DFT results

Mo₃ReS₈ in No. 44 (under biaxial strain of -1% in the (001) plane) was studied in DFT-LDA, where its computed electronic band gap equals 0.00 eV.

GdAlO3 in P3m1 was studied in r2SCANh, where its total magnetic moment per atom equals 1.40 μB per atom.